Calculated properties

We ran binary-encounter-Bethe (BEB) theory on Hartree-Fock orbitals with an ωB97M-V threshold on gaseous SnCl(OH) (name: chloro(hydroxo)tin) (remark: not checked against measurements) and found that its peak total electron-impact ionization cross section is 8.58 Å² and its electron energy at the peak of the ionization cross section is 70 eV.

We ran binary-encounter-Bethe (BEB) theory on Hartree-Fock orbitals with an ωB97M-V threshold on gaseous Ni(NMe2)2 (name: bis(dimethylamido)nickel) (remark: not checked against measurements; its ionization threshold is unsure; Hartree-Fock's electronic state may differ from DFT's; a ground state's spin is unsure) and found that its peak total electron-impact ionization cross section is 18.4 Å² and its electron energy at the peak of the ionization cross section is 80 eV.

When gaseous Nb(NtBu)Br2 (name: dibromo(tert-butylimido)niobium) is calculated with binary-encounter-Bethe (BEB) theory on Hartree-Fock orbitals with an ωB97M-V threshold (remark: not checked against measurements; Hartree-Fock's electronic state may differ from DFT's), the peak total electron-impact ionization cross section is 24.3 Å² and the electron energy at the peak of the ionization cross section is 70 eV.

We ran binary-encounter-Bethe (BEB) theory on Hartree-Fock orbitals with an ωB97M-V threshold on gaseous LaHEt2 (name: diethylhydridolanthanum) (remark: not checked against measurements; Hartree-Fock's electronic state may differ from DFT's) and found that its peak total electron-impact ionization cross section is 18.5 Å² and its electron energy at the peak of the ionization cross section is 66 eV.

We ran binary-encounter-Bethe (BEB) theory on Hartree-Fock orbitals with an ωB97M-V threshold on gaseous WF2Cl4 (name: tetrachlorodifluorotungsten) (remark: not checked against measurements; Hartree-Fock's electronic state may differ from DFT's) and found that its peak total electron-impact ionization cross section is 16.3 Å² and its electron energy at the peak of the ionization cross section is 83 eV.

When gaseous BeMe (name: methylberyllium) is calculated with binary-encounter-Bethe (BEB) theory on Hartree-Fock orbitals with an ωB97M-V threshold (remark: not checked against measurements), the peak total electron-impact ionization cross section is 5.53 Å² and the electron energy at the peak of the ionization cross section is 60 eV.

When gaseous AsOF (name: fluorooxoarsenic) is calculated with binary-encounter-Bethe (BEB) theory on Hartree-Fock orbitals with an ωB97M-V threshold (remark: not checked against measurements), the peak total electron-impact ionization cross section is 5.28 Å² and the electron energy at the peak of the ionization cross section is 94 eV.

When gaseous Mo(CO)(PF3) (name: carbonyl(trifluorophosphine)molybdenum) is calculated with binary-encounter-Bethe (BEB) theory on Hartree-Fock orbitals with an ωB97M-V threshold (remark: not checked against measurements; Hartree-Fock's electronic state may differ from DFT's; a ground state's spin is unsure), the peak total electron-impact ionization cross section is 13.7 Å² and the electron energy at the peak of the ionization cross section is 90 eV.